compound & space group & case & functional & remark & result \\
\hline
Nb$_{2}$HfSi$_{6}$ & C222 & - & DFT-PBEsol & - & electronic DOS in a window of about ±0.2 eV centered on the Fermi energy 0.230 states/eV per atom \\
Pt$_{2}$Pd$_{3}$Ge$_{2}$V$_{3}$ & P3m1 & - & WC & - & calculated band gap E$_{g}$ 0.00 eV \\
Ga$_{8}$Zr & I4/mmm & - & DFT (LDA) & - & electronic DOS in a window of about ±0.2 eV centered on the Fermi energy 0.573 states/eV per atom \\
La$_{2}$O$_{2}$Te & I4/mmm & (001) biaxial strain, ε = -2% & DFT-PBE & without LO-TO splitting & highest phonon wavenumber at q = 0 (without LO–TO splitting) 429 cm^-1 \\
W2MoSi6 & C222 & -0.75% uniaxial strain along [100] & PET-OMAD-S (machine-learned potential) & - & elastic strain energy 0.834 meV/atom; axial stress under uniaxial loading (tensile positive) -2.697 GPa \\
Ge2SiN4 & Pm & +2% uniaxial strain along [010] & PET-OMAD-S+D3(BJ) (machine-learned potential) & - & elastic strain energy 5.429 meV/atom; axial stress under uniaxial loading (tensile positive) 7.503 GPa \\
HgCdSSe & R3m & - & PW91 & - & formation energy from the elements -0.53 eV atom⁻¹ \\
Re$_{4}$SeTe$_{7}$ & P3m1 & - & PET-OMat-S (machine-learned potential) & doubtful: it includes the strain energy of another functional's geometry & formation energy from the elements 0.15 eV atom⁻¹ \\